Computed values

- CdSn$_{2}$O$_{2}$Br$_{2}$ (No. 12): r2SCAN+rVV10 volume 22.4 Å³/atom
- Zr$_{2}$TaGe$_{2}$ (No. 127), (100) surface, 10.4-Å-thick slab: DFT-r2SCAN surface energy per unit area 2.46 J/m²
- BaRuIrAs$_{2}$, thin (100)-oriented layer, t ≈ 8 Å, outermost Ru atoms replaced with Cu: DFT-HSE06 average DOS within approximately ±0.2 eV of the Fermi level 0.271 states/eV per atom
- HfSn$_{2}$SiO$_{8}$ (No. 71): DFT-HSE06 lattice parameter a 6.141 Å, b 6.529 Å, unit cell dimension c 6.641 Å, crystal density 7.134 g/cm³, mean NN distance 1.907 Å, smallest interatomic separation 1.785 Å
- HfFe$_{6}$Ga$_{6}$ (No. 71), neutral Ga vacancy (V$_\text{Ga}$) (site 2 of 3), vs. pure elements, 26 atoms/cell: SevenNet-0 (machine-learned potential) defect formation energy 1.76 eV
- K$_{2}$Li$_{2}$RhO$_{4}$ (No. 12), F at the O position (F$_\text{O}$) (3-fold site), 1-in-16 replacement: DFT-HSE06 (remark: doubtful: it includes the strain energy of another functional's geometry) substitutional energy -1.88 eV
- AlPSe3 (R3), sheet, 4 layers: vdW-DF3-opt2 (remark: doubtful: the gap is so narrow that the bands may be crossed or inverted) computed energy band gap 0.02 eV
- CdZn$_{3}$S$_{3}$Te (No. 8), Bi at the S position (Bi$_\text{S}$) (site 3 of 3), 1-in-12 replacement: r2SCAN-L (remark: doubtful: it includes the strain energy of another functional's geometry) substitutional energy 2.69 eV
- hexagonal tungsten carbide (No. 187), Pb at the W position (Pb$_\text{W}$), 1-in-18 replacement: r2SCAN+SOC substitutional energy 8.12 eV
- scandium dioxide (No. 12), (010) surface, 8.4-Å-thick slab: DFT-HSE06 computed energy band gap 4.11 eV
- CuInGa4O8 (F-43m), neutral O vacancy (next to 3 Ga and 1 In), 28-atom cell: DFT-r2SCAN average outward relaxation of the first-neighbor shell around the defect -0.047 Å, displacement d$_{max}$ of the most displaced host atom 0.450 Å
- Mn$_{2}$CoGe (No. 216), Al at the Ge position (Al$_\text{Ge}$), 1-in-8 replacement: DFT-PBEsol (remark: doubtful) substitutional energy -0.41 eV
- CaZr4Zn5 (P4/mmm): r2SCAN+D3(BJ) E$_{form}$ -0.29 eV atom⁻¹
- tin disulfide (No. 141), Si at the Sn position (Si$_\text{Sn}$), 1-in-8 replacement: DD-r2SCANH computed largest spacing between adjacent energy levels near the Fermi level 2.181 eV, computed energy gap between occupied and unoccupied states 2.181 eV; vs observed: undoped SnS2 (P-3m1): band gap = 2.2 eV (298 K, direct)
- Ti3Te (Pm-3n), neutral B interstitial, 32-atom cell: DFT-HSE06 average DOS within approximately ±0.4 eV of the Fermi level 0.882 states/eV per atom
- YZnAsO (No. 166), (11$\bar{2}$0) surface, 7.8-Å-thick slab: DFT-HSE06 E$_{vac}$ − E$_{CBM}$ 2.62 eV
- Nb$_{3}$W$_{5}$ (No. 229), neutral W vacancy (V$_\text{W}$) (next to 6 Nb and 2 W), 32-atom supercell: HSE03 average DOS within approximately ±0.4 eV of the Fermi level 0.561 states/eV per atom
- Mg$_{2}$YSnN (No. 123): DFT-PBEsol average DOS within approximately ±0.4 eV of the Fermi level 0.100 states/eV per atom
- Cr$_{2}$HfZrN$_{4}$ (No. 160), Ni at the Cr position (Ni$_\text{Cr}$) (site 1 of 2), 1-in-8 replacement: PBEsol+DMFT maximum long-time d-shell magnetic moment in the paramagnetic phase 2.606 μB, highest instantaneous on-site magnetic moment of the d electrons 2.888 μB
- BaTiP$_{2}$S$_{8}$ (No. 147), neutral P vacancy (V$_\text{P}$), 36-atom supercell: EV93 total spin magnetic moment of the cell 0.999 μB, largest on-site spin moment 0.234 μB
- Hf2ZrTaSi2 (Fmm2): OFR2 (remark: doubtful: it includes the strain energy of another functional's geometry) E$_{form}$ -0.70 eV atom⁻¹
- NbTeSeI$_{2}$ (No. 12), 2D sheet, 2-layer stack: TASK computed energy band gap 1.39 eV
- Ca$_{2}$ZnGa$_{7}$ (No. 115): DFT-r2SCAN lattice parameter a 4.250 Å, unit cell dimension c 10.78 Å
- InGa$_{3}$AlN$_{5}$ (No. 160), neutral Ga vacancy (V$_\text{Ga}$) (site 1 of 3), vs. pure elements, 40 atoms/cell: DFT-HSE06 (remark: doubtful: it includes the strain energy of another functional's geometry) defect formation energy 7.18 eV